| formula | space group | theory | result |
|---|---|---|---|
| ScTi4Al15 | I4/m, tetragonal | DFT-r2SCAN | crystal density 3.32 g cm⁻³; energy above the lowest-energy combination of other phases 35 meV atom⁻¹; energy of cohesion 4.25 eV/atom; total DOS at the Fermi energy 0.43 per eV per atom |
| HgZnSe2 | R3m | DFT-HSE06 | computed smallest direct gap 0.76 eV |
| InBS3 | Cc | r2SCAN+rVV10 | crystal density 3.93 g cm⁻³; energy above the lowest-energy combination of other phases 61 meV atom⁻¹; energy of cohesion 4.20 eV/atom |
| MnFeF5(11-2) | C2/c, monoclinic | r2SCAN+U | ionization potential (IP) 7.1 eV |